Simulation summary

TiLi₂RbCsSe₄ (space group #3) was studied in r2SCAN meta-GGA (remark: without LO-TO splitting), where its ω_max(Γ) equals 422 1/cm.
Within DFT (PBEsol), TiHf₃O₈ (space group #12) (remark: without LO-TO splitting) is found to have an ω_max(Γ) of 792 1/cm.
AlB2-type CrB₂ (space group #191) (+2.25% shear strain between [1-100] and [11-20]) was studied in r2SCAN meta-GGA (remark: without LO-TO splitting), where its ω_max(Γ) equals 903 1/cm.
Within DFT-LDA, CdCN2 (space group R-3m) (remark: without LO-TO splitting) is found to have an ω_max(Γ) of 2055 1/cm.
Within r2SCAN meta-GGA, TaRb₃SeTe₃ (space group #160) (on the lattice of K3TaSeTe3) (remark: without LO-TO splitting) is found to have an ω_max(Γ) of 284 1/cm.
Within PET-OMat-S (machine-learned potential), La2Ru4ZnSn3 (space group P-4m2) (remark: without LO-TO splitting) is found to have an ω_max(Γ) of 227 1/cm.
Within DFT (PBEsol), ZnCdSSe (space group #156) (-1.6% biaxial strain in the (0001) plane) (remark: without LO-TO splitting) is found to have an ω_max(Γ) of 334 1/cm.
AlIn₂As₂Sb (space group #119) (at 4.5 GPa) was studied in r2SCAN meta-GGA (remark: without LO-TO splitting), where its ω_max(Γ) equals 350 1/cm.
Within MEAM (force field), Cu₃Pt₂ (space group #166) (+2.4% biaxial strain in the (0001) plane, other dimensions held) (remark: without LO-TO splitting) is found to have an ω_max(Γ) of 168 1/cm.
GaMn₃Hf₂ (space group #166) (-0.5% biaxial strain in the (0001) plane) was studied in DFT (PBEsol) (remark: without LO-TO splitting), where its ω_max(Γ) equals 351 1/cm.
Within DFT (PBEsol), Ge2Sn2S3Se (space group R3m) (+3.38% shear strain between [1-100] and [0001]) (remark: without LO-TO splitting) is found to have an ω_max(Γ) of 246 1/cm.
Within optB86b-vdW, ICl (space group Cmcm) (remark: doubtful: it relaxed to a cell whose proportions differ from the given one's by over 8%; without LO-TO splitting) is found to have an ω_max(Γ) of 247 1/cm.
Ba2ScO3F (space group P4/nmm) (-2.4% uniaxial strain along [001]) was studied in DFT (PBEsol) (remark: without LO-TO splitting), where its ω_max(Γ) equals 606 1/cm.
Within HSE06 hybrid DFT, C15 Co₂Ti (+3% biaxial strain in the (110) plane) (remark: without LO-TO splitting) is found to have an ω_max(Γ) of 370 1/cm.
pyrochlore Sc2Si2O7 (space group Fd-3m) (-3% biaxial strain in the (111) plane) was studied in r²SCAN+D3(BJ)-ATM (remark: without LO-TO splitting), where its ω_max(Γ) equals 982 1/cm.
BSi₂P (space group #122) was studied in PET-OMAD-S (machine-learned potential) (remark: without LO-TO splitting), where its ω_max(Γ) equals 765 1/cm.